{"formula": "CoTaTe₂", "sg": "P2₁/c", "xc": "r2SCAN+rVV10", "near-Fermi-level density of states (DOS, window half-width ≈ 0.4 eV) [states/eV per atom]": 0.644}
{"formula": "Ru₅WSc₄", "sg": "P4/mmm", "xc": "PBEsol", "near-Fermi-level density of states (DOS, window half-width ≈ 0.4 eV) [states/eV per atom]": 0.666}
{"formula": "CuIrBa₂", "sg": "R3m", "case": "Au on the Cu site, 1 of 7 replaced", "xc": "rev-vdW-DF2", "near-Fermi-level density of states (DOS, window half-width ≈ 0.4 eV) [states/eV per atom]": 0.703}
{"formula": "WAs₂", "sg": "C2/m", "case": "Sc on the W site, 1 of 12 replaced", "xc": "PBEsol", "near-Fermi-level density of states (DOS, window half-width ≈ 0.4 eV) [states/eV per atom]": 0.393}
{"formula": "SrAlO3", "sg": "Pm-3m", "xc": "HSE06", "near-Fermi-level density of states (DOS, window half-width ≈ 0.4 eV) [states/eV per atom]": 0.502, "polycrystalline shear modulus in the Voigt-Reuss-Hill approximation [GPa]": 85.23, "E_VRH [GPa]": 218.6, "C11 [GPa]": 278.7, "C12 [GPa]": 111.8, "C44 [GPa]": 86.45}
{"formula": "Mg2Y3Au3In", "sg": "Cm", "case": "Ga substituting for Au (next to 2 In, 4 Mg and 3 Y), 1 in 9", "xc": "r2SCAN", "near-Fermi-level density of states (DOS, window half-width ≈ 0.4 eV) [states/eV per atom]": 0.557}
{"formula": "MoTa₃S₆Se₂", "sg": "Imm2", "case": "N on the S site (site 2 of 3), 1 of 12 replaced", "xc": "HSE06+D3(BJ)", "near-Fermi-level density of states (DOS, window half-width ≈ 0.4 eV) [states/eV per atom]": 0.276}
{"formula": "HfTi3C2As2", "sg": "P3m1", "case": "W substituting for Ti (site 1 of 3), 1 in 12", "xc": "PBEsol", "near-Fermi-level density of states (DOS, window half-width ≈ 0.4 eV) [states/eV per atom]": 0.501}
{"formula": "tetragonal YSi₂", "case": "As on the Si site, 1 of 20 replaced", "xc": "PBEsol", "near-Fermi-level density of states (DOS, window half-width ≈ 0.4 eV) [states/eV per atom]": 0.411}
{"formula": "TaW3S7Se", "sg": "Cm", "xc": "HSE06+D3(BJ)", "near-Fermi-level density of states (DOS, window half-width ≈ 0.4 eV) [states/eV per atom]": 0.192}
{"formula": "RhFe₂Zr₃", "sg": "P4/mmm", "xc": "r2SCAN", "near-Fermi-level density of states (DOS, window half-width ≈ 0.4 eV) [states/eV per atom]": 0.694, "degree of spin polarisation around EF [%]": -1.82, "largest local magnetic moment (spin contribution) [μB]": 1.663}
{"formula": "Ga₅CoU", "sg": "P4/mmm", "xc": "r2SCAN", "near-Fermi-level density of states (DOS, window half-width ≈ 0.4 eV) [states/eV per atom]": 0.751}